Calculated properties

Formula & System & Theory & Remark & Energy relative to the polar phase [meV per 4-atom cell] \\
\hline
single-layer SnS with the SnS structure & at +4% strain along the armchair axis with the other axis held, in a form with the cell's two metals shifted opposite ways, on the polar form's lattice & r2SCAN & not checked against measurements & 121.41 \\
monolayer GeS (SnS type) & at +1% biaxial strain, in a form with the cell's two metals shifted opposite ways, on the polar form's lattice & PBEsol & not checked against measurements & 102.82 \\
monolayer SnSe (SnS type) & strain: +4% biaxial, structure: nonpolar, lattice: as in the polar phase & LDA & not checked against measurements & 27.58 \\
monolayer SnTe (SnS type) & at -2% strain along the zigzag axis with the other axis held, in a form with no polar shift, on the polar form's lattice & PBEsol & not checked against measurements; it has no polar well & 0.00 \\
monolayer GeSe (SnS type) & at -2% strain along the armchair axis with the other axis held, in a form with no polar shift, on the polar form's lattice & PBEsol & not checked against measurements & 12.77 \\